First-principles data

compound	symmetry	system	method	remark	theoretical smallest direct gap [eV]
tetragonal MgB2O4	I4/m, #87	-	HSE	-	6.708
trigonal Sr3Y2MoO9	P-3m1, #164	-	LDA	-	1.912
monoclinic ordered Al1.5Ga0.5Se3	Cm, #8	+3% biaxial strain in the (001) plane	HSEsol	-	2.967
orthorhombic ordered Ba0.5Sr0.5MgZnN2	Amm2, #38	-	HSE	doubtful	0.426